First-principles data

Formula; Case; Method; Remark; Result
a Ge dangling bond (backed by three Si) near the interface of SiO2 on relaxed Si0.75Ge0.25(001); 0.5 Å into the Si0.75Ge0.25 from interface 2, total charge +1, reaction: Ge-H + H in a bond of the channel → bare Ge + H2; HISS; "one path at one site in one model; may include a change elsewhere in the stack; the same calculation in HSE06 missed its lab check"; ETS − EFS 0.81 eV
a-InGaZnO4 with 6.9 surface OH sites per nm²; "band of the bend of OH bonded to Ga and In (the lower in wavenumber of 2 such; one mode per cell) at the reacting site before the step O-H* + O-SiH3* → (O)2SiH2* + H2 (earlier: SiH3(NiPr2) binds at O-H and loses NiPr2 as HNiPr2), supercell cross-section 1.2 nm²"; GGA-PBEsol; "not checked against measurements; one small patch, and a learned potential made the glass; less sure, as it couples to atoms that were held; rough, from few k-points"; sum of the two in-plane components of the infrared intensity per cell 22 km/mol
gaseous TeH(NEt2); name: (diethylamido)hydridotellurium; binary-encounter-Bethe (BEB) theory on G0W0 levels//ωB97X-D3(BJ); not checked against measurements; "total electron-impact ionization cross section Q_ion(70 eV) 20.3 Å²; total electron-impact ionization cross section Q_ion(100 eV) 19.3 Å²; total electron-impact ionization cross section Q_ion(200 eV) 14.8 Å²; total electron-impact ionization cross section Q_ion(500 eV) 8.48 Å²; total electron-impact ionization cross section Q_ion(1000 eV) 5.09 Å²"
layered hexagonal (held flat) AlN with Ca on 4.17% of the cation sites and Ge on 4.17% of the cation sites; stress-free, one quasi-random Al44Ca2Ge2N48 cell; LDA; not checked against measurements; energy referenced to the wurtzite polymorph 201.2 meV per formula unit
a-GaZnO (Ga:Zn = 5:1); "Ga atom (bonded to 4 O; 2.70 Å from the defect) at interstitial H (charge +1; as a hydroxyl; nearest metals Ga at 2.3 Å, Ga at 2.4 Å, Ga at 2.7 Å, Ga at 2.9 Å and Ga at 3.0 Å)"; HSE06 on r²SCAN geometries; "such values missed their lab check; a learned potential made the glass; the sign means little, as η is near 1"; ⁷¹Ga C_Q 12.8 MHz
one O atom on free-standing monolayer h-BN with a single B vacancy whose 3 rim atoms are replaced by O; at its landing site; HSE06-D3(BJ) on r²SCAN+rVV10 geometries; -; calculated Γ-point energy gap Eg in a supercell with 71 sheet atoms 5.20 eV
A-lanthana; vacancy-Hf pair (V_La–Hf_La), charge +1, spin 1/2, about C1 symmetry, nucleus: La with 7 O at 2.28 to 2.80 Å, 4.0 Å from the atom with the most spin; HSE; a lower, rearranged state exists; "Voronoi atomic spin population ρ -0.001 electrons; atomic d spin population ρd (PAW sphere) -0.001 electrons"
adsorbate-free Ir(111); "C atom (bonded to O and 2 C, and to Ir of the surface; C-O 1.44 Å, C-C 1.50 to 1.51 Å, C-surface Ir 2.18 Å; one of 2 alike) of intact adsorbed Ir(acac)3, adsorbate coverage of 0.63 per nm²"; RPBE ΔSCF on r²SCAN+rVV10 geometries; not checked against measurements; core-level C 1s binding-energy shift (relative to C bonded to O and 2 C in gaseous Ir(acac)3, after adding the adsorbate-free surface's work function) -0.74 eV